Simulation summary

zinc-blende ZnSe (F-43m), Pd on Zn's site, with the pure elements as reservoirs
functional: HSE06 hybrid DFT
remark: a hybrid suits this metal reservoir poorly; not checked against measurements
formation energy with Fermi level in mid gap: 2.30 eV
most stable charge with Fermi level in mid gap: 0.00 e
formation energy with Fermi level at valence band top (charge +1): 2.00 eV
formation energy with Fermi level at valence band top (charge 0): 2.30 eV
formation energy with Fermi level at valence band top (charge -1): 3.59 eV

(CH)_Se in free-standing monolayer GaSe
functional: rev-vdW-DF2
most stable charge with Fermi level in mid gap: -1 e

inward hydrogen diffusion at ZrSi2(021) (Si-terminated), axes c < a < b, the most weakly bound atom of an adsorbed layer of 9.8 H atoms/nm² (6 per cell), with the others left on the surface, from its most stable site up to 2.58 Å deep to that 2.58 to 5.16 Å deep, no tunneling
functional: rev-vdW-DF2 + harmonic transition-state theory
remark: not checked against measurements
log10 of the rate constant in s⁻¹ (200 °C): 9.4
log10 of the rate constant in s⁻¹ (300 °C): 10.1
log10 of the rate constant in s⁻¹ (400 °C): 10.5

α-Al2O3, La substitutional on Al complexed with a F substitutional on O (LaAl–FO), charge +1, atom: F with 3 Al at 1.92 to 2.17 Å and 1 La at 2.57 Å, part of the defect
functional: HSE06 ΔSCF on r2SCAN geometries
remark: such values missed their lab check, which had only other elements
core-level F 1s binding-energy shift (relative to F on O's site at charge +1): -0.42 eV

clean InP(110), N atom (bonded to P and 3 In of the surface) of reacted NF3 (split into N (on In and P), 2 × F (on P) and F (on In)), coverage 0.68 per nm²
functional: PBEsol ΔSCF on r2SCAN+rVV10 geometries
remark: not checked against measurements; other products may be lower
core-level N 1s binding-energy shift (relative to N bonded to 3 F in gaseous NF3): -11.92 eV

defect complex of Sn_Ga and H near the interface of amorphous HfO2 on amorphous InGa3Zn2O8, 1.2 Å into the amorphous InGa3Zn2O8 from interface 1
functional: TASK
remark: one site in one model; one charge is only metastable; the glass itself may hold the carrier; includes a wider rearrangement of the stack; its depth differs with its charge; the same calculation in HSE06 missed its lab check
transition level above valence band of amorphous InGa3Zn2O8 (+2/0): 3.26 eV

amorphous In-Zn mixed oxide with a molar In-to-Zn ratio of 1:2, O atom (bonded to 1 In and 3 Zn; 3.62 Å from the defect) at an O vacancy holding one H (charge -1; as H on metal; the missing O was bonded to 4 Zn; nearest metals Zn at 1.6 Å, Zn at 1.6 Å, Zn at 1.8 Å, Zn at 2.1 Å and Zn at 3.3 Å)
functional: HSE06 on r2SCAN geometries
remark: such values missed their lab check; a learned potential made the glass; it may ionize in a larger cell; metals trap two of the electrons, and in HSE06 such forms are almost never as stable as charge +1
quadrupole coupling C_Q of ¹⁷O: 3.15 MHz

alpha-quartz SiO2, Hf substitutional on Si complexed with an Al substitutional on Si (HfSi–AlSi), charge 0, spin 1/2, about C1 symmetry, nucleus: Si with 4 O at 1.60 to 1.62 Å, 5.46 Å from the atom with the most spin
functional: PBEsol on HSE06 geometries
remark: HSE06, which gave the structure, may spread the hole too far
net spin on the atom (in its Voronoi cell): 0.000 electrons

Si0.5Ge0.5(100)-(2×1):H (one H per dimer atom), etch step F2(g) → F (on a further Si) + F (on the site's own Si), with the surface's Ge-Si (the named bond) parted, and Ge-H formed (the first reaction of F2 near the Si-Ge back bond of (*Ge)2(*GeH)SiH), near the site: one Ge that starts bonded to Si at 2.39, Si at 2.40, Si at 2.44 and Ge at 2.45 Å, 1.22 nm² cell
functional: HSE06-D3(BJ)//r2SCAN+rVV10
remark: not checked against measurements; one random arrangement of the alloy
reaction energy (from the separated reactants to the product): -5.66 eV

bare monoclinic HfO2(-111), surface Hf atom (bonded to 6 O, and to N of the adsorbate; 1.4 Å below the adsorbate-free surface's top heavy atom) beside intact adsorbed trisilylamine, coverage 0.76 per nm²
functional: r2SCAN+rVV10
remark: at best metastable, as a reacted form is lower
shortest bond length Hf-O: 2.07 Å
longest bond length Hf-O: 2.19 Å
bond length Hf-N (to the adsorbate): 2.43 Å

InAlP2 (P-4m2), Cl on P's site
functional: HSE06 hybrid DFT
transition level above valence band (+2/0): 1.28 eV
transition level below conduction band (+2/0): 0.99 eV

surface reaction TaCl(a) → Ta(a) + Cl(a) over Si-terminated TaSi2(10-12) precovered by Si at 15.7 per nm², 1.53 nm² cell
functional: r2SCAN+rVV10//rev-vdW-DF2
remark: the same calculation in rev-vdW-DF2 missed its lab check on clean surfaces' barriers; the surface itself rearranges; the layer rearranges into a lower form than its reference; an adsorbed state may be short-lived; the layer has a lower arrangement that the search missed; the layer rearranges into a higher form than its reference, and a lower one may exist; the layer is metastable; only an estimate, as no saddle converged
reverse activation barrier from the separately adsorbed products: 0.25 eV

amorphous In2O3, In atom (neighbours O at 2.08, 2.08, 2.12, 2.18 and 2.18 Å; nearest metal In at 3.24 Å; 2.55 Å from the defect) at interstitial H (charge +1; as a hydroxyl; nearest metals In at 2.5 Å, In at 2.6 Å, In at 2.7 Å, In at 2.8 Å and In at 3.0 Å)
functional: LAK on r2SCAN geometries
remark: such values missed their lab check, which had only other elements; a learned potential made the glass
quadrupole coupling C_Q of ¹¹⁵In: -199 MHz
field-gradient asymmetry η: 0.81

As2Se3 (C2/m), Si interstitial (Si_i), in the growth that favours it most, with chemical potentials relative to the elements of -1.1 eV for Si
functional: r2SCAN+rVV10 with HSE06 band edges
remark: a lower state may be missing; not checked against measurements
formation energy with Fermi level at valence band top (charge 0): 1.84 eV

amorphous In-Ga mixed oxide with a molar In-to-Ga ratio of 2:1, O atom (bonded to 3 In and 1 Ga; 3.69 Å from the defect) at an O vacancy holding one H (charge -1; as H on metal; the missing O was bonded to 1 In and 2 Ga; nearest metals In at 1.5 Å, Ga at 2.1 Å, Ga at 2.1 Å, In at 3.2 Å and Ga at 3.4 Å)
functional: HSE06 on r2SCAN geometries
remark: such values missed their lab check; a learned potential made the glass; the structure isn't a minimum in HSE06; it may ionize in a larger cell; metals trap two of the electrons, and in HSE06 such forms are almost never as stable as charge +1
quadrupole coupling C_Q of ¹⁷O: 2.85 MHz

glassy Ga2O3, Ga atom (bonded to 4 O; 3.47 Å from the defect) at interstitial H (charge -1; as H on metal; nearest metals Ga at 1.6 Å, Ga at 1.9 Å, Ga at 2.9 Å, Ga at 3.0 Å and Ga at 3.4 Å)
functional: LAK on r2SCAN geometries
remark: such values missed their lab check; a learned potential made the glass; usually not the lowest form at this charge; includes a lasting rearrangement of the glass
quadrupole coupling C_Q of ⁷¹Ga: 20.3 MHz